First-principles data

According to hybrid DFT (HSE06), hexagonal Cl6 K2 Th1 (space group P-62m, no. 189) has a calculated minimum direct band gap of 5.33 eV.
According to hybrid DFT (HSE06), orthorhombic Ag2 Cs1 Mn6 Te8 Tl1 (space group Pmc21, no. 26) has a calculated minimum direct band gap of 2.08 eV and a calculated energy gap including spin-orbit interaction of 1.86 eV.
At the hybrid DFT (HSE06) level, rhombohedral Bi1 Li2 Mg1 Pb1 Sc1 (space group R3m, no. 160) shows a calculated minimum direct band gap of 1.36 eV, a calculated energy gap including spin-orbit interaction of 0.92 eV, a theoretical density of 5.35 g cm⁻³ and an energy relative to competing phases of 92 meV per atom.
At the hybrid DFT (HSE06) level, tetragonal Al2 Sn1 Te1 (space group I-42d, no. 122) shows a calculated minimum direct band gap of 1.72 eV.
According to hybrid DFT (HSE06), orthorhombic As3 K1 Si3 (space group Pmn21, no. 31) has a calculated minimum direct band gap of 1.50 eV.
At the r²SCAN+rVV10 level, RbCu2I2Br (space group Imm2) shows a calculated minimum direct band gap of 2.06 eV.
At the hybrid DFT (HSE06) level, orthorhombic S3 Sb1 Sc1 (space group Pnma, no. 62) shows a calculated minimum direct band gap of 2.24 eV and a calculated energy gap including spin-orbit interaction of 2.13 eV.
According to HSE06+D3, orthorhombic As2 O7 Se2 (space group Imm2, no. 44) has a calculated minimum direct band gap of 5.31 eV, a theoretical density of 3.82 g cm⁻³ and an energy relative to competing phases of 48 meV per atom.
At the DFT (r2SCAN) level, tetragonal Al1 Be2 Li1 S4 (space group I-4, no. 82) shows a calculated minimum direct band gap of 3.58 eV.
At the hybrid DFT (HSE06) level, trigonal In1 S3 Zr1 (space group P-3m1, no. 164) shows a calculated minimum direct band gap of 2.06 eV.
According to hybrid DFT (HSE06), rhombohedral Ca4 Sn1 Te5 (space group R-3m, no. 166) has a calculated minimum direct band gap of 2.00 eV and a calculated energy gap including spin-orbit interaction of 1.73 eV.
At the hybrid DFT (HSE06) level, monoclinic Ba1 La2 O6 Ti1 (space group Pc, no. 7) shows a calculated minimum direct band gap of 4.83 eV.